compound & case & method & remark & modified-surface mean ICOHP for the intact backbonds to Ni at a lifted surface Ni atom that binds 3 of the introduced S atoms [eV] \\
\hline
initially clean Ni(111) after adsorption of 14.4 S atoms per nm² & lateral cell area of 0.62 nm² & r2SCAN+rVV10 & a rebuilt layer, which a real surface needn't reach; from a provisional projection; its electronic state is in doubt & -0.66 \\